With hybrid DFT (HSE06), we obtain for hexagonal YCuAl [P-62m, No. 189] (remark: doubtful: it includes the strain energy of another functional's geometry) an E_f of -0.5 eV atom⁻¹.
Calculations on NiAu5Cu6 [Cmmm] with r²SCAN+rVV10 (remark: doubtful: it includes the strain energy of another functional's geometry) yield an E_f of 0.0 eV atom⁻¹.
With PET-MAD-S 1.6 (machine-learned potential), we obtain for tetragonal In10Sn4Bi [I4/m, No. 87] an E_f of 0.1 eV atom⁻¹.
Calculations on Rh2Ga2Ge [P-3m1] with AM05 (remark: doubtful: it includes the strain energy of another functional's geometry) yield an E_f of -0.5 eV atom⁻¹.
Calculations on monoclinic SbIn3S6 [P21/m, No. 11] with revTPSS (remark: doubtful: it includes the strain energy of another functional's geometry) yield an E_f of -0.5 eV atom⁻¹.
Calculations on tetragonal ZrTiAg [I4mm, No. 107] with PET-OMat-S (machine-learned potential) yield an E_f of -0.1 eV atom⁻¹.
With DFT (PBEsol), we obtain for monoclinic YZrSe3 [P21/m, No. 11] an E_f of -1.6 eV atom⁻¹.
Calculations on monoclinic ordered TiSi0.5Ge1.5 [C2, No. 5] with vdW-DF2 (remark: doubtful: it includes the strain energy of another functional's geometry) yield an E_f of 0.0 eV atom⁻¹.
With r²SCAN+rVV10, we obtain for monoclinic CdZnGeO4 [Cm, No. 8] an E_f of -1.6 eV atom⁻¹.
Calculations on W3TaNb2Pt6 [C2/m] with DFT (r2SCAN) yield an E_f of -0.4 eV atom⁻¹.
Calculations on monoclinic Sn4PbSe5S [C2/m, No. 12] with PET-MAD-S 1.6 (machine-learned potential) yield an E_f of -0.4 eV atom⁻¹.
Calculations on rhombohedral LaAg2Zn [R-3m, No. 166] with DFT (r2SCAN) yield an E_f of -0.2 eV atom⁻¹.
Calculations on rhombohedral KHoS2 [R-3m, No. 166] with SOGGA (remark: not the ground state; doubtful: it includes the strain energy of another functional's geometry) yield an E_f of -1.8 eV atom⁻¹.
Calculations on orthorhombic CuAu3Ag2In4Sn2 [Fmm2, No. 42] with PET-OMAD-S (machine-learned potential) yield an E_f of -0.1 eV atom⁻¹.
Calculations on cubic ordered HfZrMo0.75W0.25Ir [P-43m, No. 215] with hybrid DFT (HSE06) yield an E_f of -0.6 eV atom⁻¹.
With DFT (r2SCAN), we obtain for cubic La6CSb2 [Fm-3m, No. 225] an E_f of -0.7 eV atom⁻¹.
Calculations on WMoS2Se2 [C2/m] with SevenNet-l3i5+D3(BJ) (machine-learned potential) yield an E_f of -0.8 eV atom⁻¹.
Calculations on hexagonal TiPdSi [P-62m, No. 189] with DFT (PBEsol) yield an E_f of -0.9 eV atom⁻¹.
With BLYP, we obtain for orthorhombic Zr3ZnP [Cmcm, No. 63] (remark: doubtful: it includes the strain energy of another functional's geometry) an E_f of -0.6 eV atom⁻¹.
With rVV10, we obtain for a sheet of MgGeF4 [P1] (1 layer) an E_f of -2.9 eV atom⁻¹.
Calculations on rhombohedral Ba2SrSi3O9 [R-3m, No. 166] with revTPSS (remark: doubtful: it includes the strain energy of another functional's geometry) yield an E_f of -2.9 eV atom⁻¹.
With PET-OMat-S (machine-learned potential), we obtain for orthorhombic WAs2 [Cmc21, No. 36] an E_f of 0.0 eV atom⁻¹.
Calculations on triclinic Sn4RuP4 [P1, No. 1] with MS-PBEl (remark: doubtful: it includes the strain energy of another functional's geometry) yield an E_f of -0.1 eV atom⁻¹.
With HSE06+D3(BJ), we obtain for In7GaTe4Se4 [Pm] an E_f of -0.5 eV atom⁻¹.
Calculations on orthorhombic ordered In4.5Ga0.5Sn [Pmmm, No. 47] with DFT (LDA) (remark: doubtful: it includes the strain energy of another functional's geometry) yield an E_f of 0.0 eV atom⁻¹.
Calculations on monoclinic Sr2WO5 [C2, No. 5] with LAK (remark: doubtful: it includes the strain energy of another functional's geometry) yield an E_f of -2.9 eV atom⁻¹.
With MACE-MPA-0 (machine-learned potential), we obtain for cubic ordered In0.25Ga0.75As [Pm-3m, No. 221] an E_f of 0.0 eV atom⁻¹.
Calculations on monoclinic BaNb2O6 [C2/m, No. 12] with DFT (LDA) (remark: doubtful: it includes the strain energy of another functional's geometry) yield an E_f of -3.1 eV atom⁻¹.
With DFT (PBEsol), we obtain for NdCoAsO [P4/nmm] an E_f of -1.8 eV atom⁻¹.
Calculations on ScGaAlP3 [C222] with r²SCAN+rVV10 (remark: doubtful: it includes the strain energy of another functional's geometry) yield an E_f of -0.7 eV atom⁻¹.
Calculations on monoclinic Mn4PdPtNi6 [C2/m, No. 12] with DFT (r2SCAN) yield an E_f of -0.3 eV atom⁻¹.
With BEEF-vdW, we obtain for rhombohedral PbZrO3 [R3c, No. 161] an E_f of -2.6 eV atom⁻¹.